pristine (0001) facet of β-phase Si3N4, etch step *Si + *NH2 + HCl(g) → *Si-Cl + NH3(g) (HCl turning NH2 into NH3; once the site has reacted with 2 HCl), simulation cell of 1.50 nm² by HSE06-D3(BJ)//r2SCAN+rVV10 (remark: not checked against measurements; the surface is metastable, as it has a lower form) => energy change on adsorption of the intact reactant (negative if bound) -0.76 eV, net energy change from isolated reactants to isolated products -0.07 eV, energy of reaction from infinitely separated reactants to surface-bound products prior to desorption -2.36 eV, desorption energy of the gas-phase product 2.29 eV
a-InGaZnO4 (6.9 OH/nm²), O atom (in HMoO3; bonded to Mo; accepting an H bond from O) of the adsorbed product of the step O-MoO2Cl* + H2O → O-MoO2(OH)* + HCl (earlier: MoO2Cl2 binds at O-H and loses Cl as HCl), adsorbed at an areal density of 0.86/nm² by PBEsol ΔSCF on r2SCAN+rVV10 geometries (remark: not checked against measurements; one small patch, and a learned potential made the glass; the surface is metastable, as it has a lower form; the product may have lower forms) => EB(O 1s) − EB(O 1s, O bonded to Mo in MoO2Cl2 gas) -2.43 eV
cyclo[CH(SiCl3)CHCHCHCH]* on Co/Si-terminated CoSi(100) by detailed balance with unit sticking on rev-vdW-DF2 (remark: this method missed its lab check on binding energies) => log10 of the desorption rate constant in s⁻¹ at 200 °C 2.4, log10 of the desorption rate constant in s⁻¹ at 300 °C 5.2, log10 of the desorption rate constant in s⁻¹ at 400 °C 7.1
nickel monoaluminide (space group Pm-3m), suspended (100)-oriented film, 1.29 nm in thickness,, ordered array of 6.1 nitrogen adatoms per nm² on the upper face of 9 atomic layers ending in aluminum on both sides by PBEsol on rescaled r2SCAN geometries (remark: this method missed its lab check on elements' work functions) => electron work function W, mean of the top and bottom sides 4.00 eV
a-Al2O3 (7.2 OH/nm²), tetrakis(dimethylamido)hafnium adsorbed on a full inhibitor layer of bis(dimethylamino)dimethylsilane (bound by SiMe2(NMe2)2 + H* → SiC4H12N* + C2H7N; 1.8 per nm²), less one molecule per cell,, 1.11 nm² surface unit cell, gas-phase pressure of 10 Pa by transition-state theory on ωB97M-V//r2SCAN+rVV10 (remark: not checked against measurements; crowded by its periodic images; one patch of a glass that a learned potential made; the slab has a lower form; with estimated vibrations) => log10 of the equilibrium fractional coverage by the intact molecule at 250 °C, ignoring reactions -3.9
near-interfacial V_O in an amorphous Al2O3/InGa3Zn2O8 bilayer, both layers amorphous, 1.1 Å into the amorphous InGa3Zn2O8 from interface 1, total charge 0, reaction: the O vacancy + H2 → 2 H on its cations by RPBE (remark: one path at one site in one model; not checked against measurements) => relative energy of the initial state (zero: separated neutral site and H2 gas molecule) 0.83 eV, saddle-point energy relative to the neutral site and H2 at infinite separation 1.39 eV, energy of the final state with respect to the neutral site plus free H2 0.40 eV
the second transition state in the aqueous cleavage of the Si-P bond of SiH2(OH)-PH2 (a cluster model of phosphorus-doped silicon) by water, 3 further explicit waters, in pure water, associative path; at this point: Si-P breaks and 3 H transfers by B3LYP-D4/C-PCM => Si–P distance to the leaving group 2.553 Å, abs(ν_imag) 508 cm⁻¹
Mn segregated to the coincidence interface between Ru(0001) and Si-terminated 3C-SiC(111), one solute per 0.76 nm² of interface, lattice-matched at 4:3 surface cells with a 30° twist, mismatch strain of 1.4% and 1.4% taken up by SiC by r²SCAN (remark: not checked against measurements; an idealized interface, with no sites tried inside the SiC; includes a transfer of charge that parted faces wouldn't have) => fracture-surface segregation energy of a solute from a substitutional site in bulk Ru to the SiC fracture surface, negative if bound -0.12 eV
ZrO2(-111) (monoclinic, hydroxylated, bridging OH at 4.5 nm⁻²), surface Zr atom (bonded to 6 O, and to Cl of the adsorbate; 1.7 Å below the adsorbate-free surface's top heavy atom) beside reacted Cl2 (split into Cl (on Zr) and ClHO (with OH from the slab, on Zr)), adsorbed at an areal density of 0.75/nm² by r2SCAN+rVV10 (remark: other products may be lower) => shortest Zr–O bond length 2.05 Å, max. Zr-O bond distance 2.26 Å, surface–adsorbate Zr–Cl bond length 2.58 Å
amorphous HfO2 with 6.7 OH per nm², intact adsorbed imidazole, coverage 0.84 per nm² by r2SCAN on r2SCAN+rVV10 geometries (remark: one small patch, and a learned potential made the glass) => change in vacuum level on adsorption (after minus before) -0.32 eV
dissociation step CN(a) → C(a) + N(a) on Ir(111) with a pre-existing adlayer of 3.9 C atoms per nm², in-plane cell area 1.03 nm² by rev-vdW-DF2 (remark: not checked against measurements; the search may have missed a lower arrangement of the layer) => reaction energy with each species adsorbed separately 0.53 eV
TiO2 (anatase, 8 f.u.) with Ti partially replaced by 1 La and 1 Sb, stress-free, lowest-energy arrangement identified by HSE06 on r2SCAN+rVV10 geometries (remark: the same calculation in r2SCAN+rVV10 missed its lab check; the rutile cell is partly reconstructed; functionals give different forms of the rutile cell; these methods wrongly put other TiO2 phases below rutile) => total energy with respect to the rutile phase -94.4 meV per formula unit
F_O defect in a-In-Ga-Zn-O with a cation ratio of In:Ga:Zn = 1:2:1, host O site with Zn/In/Ga/In neighbours originally at 1.99/2.16/2.18/2.23 Å, EF at CB minimum, w.r.t. ½F2 and ½O2 by DD-PBE0 (remark: a learned potential made the glass; not checked against measurements; one site in one model; includes a lasting rearrangement of the glass) => E_f (q = -1) -0.53 eV
gas-phase reaction CuCl(vtms) → CuCl + SiMe3(vinyl), vtms: vinyltrimethylsilane by a collision-limit estimate on PBE0-D3(BJ) (remark: not checked against measurements) => upper bound on log10(k∞/s⁻¹) at 200 °C -1.9, upper bound on log10(k∞/s⁻¹) at 300 °C 1.6, upper bound on log10(k∞/s⁻¹) at 400 °C 4.0
silanol-terminated alpha-quartz SiO2(0001) (9.7 OH nm⁻², all geminal), ordered monolayer of the aminosilane C16H37NSi (O-H* + R-SiMe2(NMe2) → O-SiMe2R* + HNMe2, R = dodecyl), coverage 1.95 molecules nm⁻², 2 per surface cell by rev-vdW-DF2 => number of gauche dihedrals in the tail chains 0 per cell, mean molecule–substrate bond count 1 per molecule, avg. bond length, adsorbate Si to substrate O 1.71 Å
gas-phase reaction SnH3Cl → SnH2 + HCl by ωB97M(2)//PBE0-D3(BJ) (remark: not checked against measurements) => single-step barrier height in enthalpy at 298 K 210.5 kJ/mol
gas-phase reaction AlMeCl2(PH3) → AlMeCl2 + PH3 by PBE0-D3(BJ) (remark: this method missed its lab check) => DH_298 (bond dissociation enthalpy) 68.0 kJ/mol, ΔS of reaction at T = 298 K and p = 1 bar 136 J/(mol K)
adlayer of dmap on Ni/Si-terminated NiSi(111), 1.16 nm² cell, dmap: 1-dimethylamino-2-propoxide by r2SCAN+rVV10//rev-vdW-DF2 (remark: not checked against measurements) => average formation energy per adsorbate at a coverage of 0.9 nm⁻², relative to gas-phase CH4, H2O, NH3 and H2 2.70 eV, average formation energy per adsorbate at a coverage of 1.7 nm⁻², relative to gas-phase CH4, H2O, NH3 and H2 2.87 eV, average formation energy per adsorbate at a coverage of 2.6 nm⁻², relative to gas-phase CH4, H2O, NH3 and H2 3.04 eV, average formation energy per adsorbate at a coverage of 3.5 nm⁻², relative to gas-phase CH4, H2O, NH3 and H2 3.40 eV, average formation energy per adsorbate at a coverage of 4.3 nm⁻², relative to gas-phase CH4, H2O, NH3 and H2 3.82 eV
Si(111), with one F on each top Si atom, etch step (*Si)2SiF2 + HF(g) → (*Si)SiF3 + *SiH (HF breaking the Si-Si back bond; once the site has reacted with 1 F2), 1.15 nm² cell by rev-vdW-DF2//r2SCAN+rVV10 (remark: r2SCAN+rVV10 missed its lab check on barriers; an adsorbed atom starts beneath the surface; other bonds change too) => reverse activation barrier, Ea,rev 2.13 eV
H2* + Br* → HBr* + H* on an Al/Sc-terminated Al3Sc(111) slab by harmonic transition-state theory on r2SCAN+rVV10//rev-vdW-DF2 (remark: the same calculation in rev-vdW-DF2 missed its lab check on barriers) => log10(kf/s⁻¹) at 200 °C, per site at unit coverages -1.1, log10(kf/s⁻¹) at 300 °C, per site at unit coverages 1.3, log10(kf/s⁻¹) at 400 °C, per site at unit coverages 3.1, log10(k_rev/s⁻¹) at 300 °C, per site at unit coverages 12.4
gas-phase dissociative electron attachment e⁻ + TiCl4(NCMe) → TiCl4⁻ + MeCN, NCMe: acetonitrile by r2SCAN-D4//ωB97X-D3(BJ) (remark: not checked against measurements) => thermodynamic energy threshold E_thr at 0 K -2.06 eV
HCl-induced splitting of Al(OH)2(H2O)-NHAl(OH)2(H2O) (AlN model cluster) at its Al–N bond under aqueous conditions, pathway with the new ligand coordinating to the metal first, 3 additional explicit waters, preformed etchant complex at 1 mol/L by LC-ωPBE-D3(BJ)/SMD//B3LYP-D4 (remark: this method missed its lab check; includes the metal's uptake of water; the metal may hold too few waters; forms with a further bridge, which can be much lower, were left out) => Gibbs energy change ΔG for forming the prereaction complex from the separated reactants at 25 °C -33.3 kJ/mol, free energy of the Al–Cl bond-forming transition state TS1 relative to the isolated reactants at 25 °C -7.0 kJ/mol, relative Gibbs energy ΔG of the intermediate (bond uncleaved, incoming non-water group bound to the metal, 25 °C, separated reactants as zero) -19.3 kJ/mol, G_rel(TS2) at 25 °C (Al–N bond rupture, isolated reactants = 0) 21.5 kJ/mol, Gibbs energy ΔG of the post-reactive complex relative to the reactants at infinite separation (25 °C) -62.1 kJ/mol
perovskite SrTiO3 with 4 Ba for Sr in 8 formula units, one quasi-random cell, (001) film clamped to the lattice of LaNiO3, space group P42mc, pseudocubic axes a ≤ b by DFT-LDA (remark: not checked against measurements; functionals give different forms of the perovskite cell; for one orientation of the dopants) => lattice parameter a 3.759 Å, unit-cell dimension b 3.759 Å, length of lattice vector c 4.165 Å, formula-unit volume 58.85 Å^3, average cation–anion–cation bond angle between linked octahedra 167.4 °
bare Ru(0001) versus hydroxylated monoclinic ZrO2(-111), with 4.5 bridging OH per nm², initial uptake of tricarbonyl(trimethylenemethane)ruthenium after the inhibitor aniline (100 Pa; a full layer wherever it stays), precursor at 10 Pa by transition-state theory on r2SCAN+rVV10 (no better than guessing on published processes) (remark: this method missed its lab check on sticking probabilities; first steps on ideal surfaces, not a film's selectivity; the limits are for a further step that takes 1 s or no time; this approach missed its lab check on selectivity; uptake on Ru(0001) may be too high) => lower limit of log10 r_uptake(Ru(0001)) − log10 r_uptake(ZrO2) at 150 °C 16.2, upper limit of the common logarithm of the uptake rate on Ru(0001) divided by that on ZrO2, 150 °C 19.0